Simulation summary

compound  symmetry  case  method  H adsorption energy at an anion site [eV]
monoclinic SrV$_4$O$_8$(001) surface  No. 12  -  r²SCAN+U  -0.40
MnTi4SnO12  Cmmm  (100) surface, on: anion  r²SCAN+U  -2.88
LiCoP2O7  P21  (001) surface, on: anion  r²SCAN+U  -2.56
CuNbO4  P2/c  (11-1) surface, on: anion  r2SCAN meta-GGA  -2.09
orthorhombic Ba$_4$Ni$_3$O$_{10}$(010) surface  No. 64  on: anion  r2SCAN meta-GGA  -1.64
NaCa3CoO6  C2/c  (11-1) surface  r2SCAN meta-GGA  -1.96
Ba4CuNiTi2O12  C2/m  (110) surface  r2SCAN meta-GGA  -2.57
monoclinic CaFe$_5$O$_9$(100) surface  No. 14  on: anion  r²SCAN+U  -2.05
monoclinic Mg$_3$Mo$_7$O$_{24}$(010) surface  No. 7  on: anion  r²SCAN+U  -1.81
monoclinic BiInHf$_2$O$_8$(120) surface  No. 3  on: anion  r2SCAN meta-GGA  -2.16
YWO4  Cmmm  (010) surface  r²SCAN+U  -0.43
Li15W4O20  P-1  (010) surface, on: anion  r²SCAN+U  -2.63
orthorhombic NiTi$_{11}$O$_{24}$(001) surface  No. 51  on: anion  r2SCAN meta-GGA  -2.63
orthorhombic Bi$_3$GaO$_6$(130) surface  No. 36  -  r2SCAN meta-GGA  0.35
monoclinic K$_2$Sb$_4$O$_{11}$(110) surface  No. 12  on: anion  r2SCAN meta-GGA  -2.31
tetragonal K$_3$MoO$_5$(101) surface  No. 129  on: anion  r²SCAN+U  -2.68
rhombohedral Mn$_3$Si$_2$O(PO$_4$)$_6$(0001) surface  No. 148  on: anion  r²SCAN+U  -3.34
triclinic CrTi$_2$O$_5$(100) surface  No. 2  -  r²SCAN+U  0.06
orthorhombic Ti$_9$W$_2$O$_{24}$(131) surface  No. 21  on: anion  r²SCAN+U  -1.09
monoclinic MgFe$_5$O$_9$(100) surface  No. 14  on: anion  r²SCAN+U  -2.37
NaTlSnO4  Pnma  (100) surface, on: anion  r2SCAN meta-GGA  -0.64
monoclinic BiMg$_2$AlMo$_6$O$_{24}$(110) surface  No. 7  -  r2SCAN meta-GGA  -2.71
triclinic Sc$_7$V$_9$O$_{24}$(11$\bar{3}$) surface  No. 1  -  r²SCAN+U  -0.24
double perovskite Ba$_2$MgMoO$_6$(110) surface  -  on: anion  r²SCAN+U  -0.75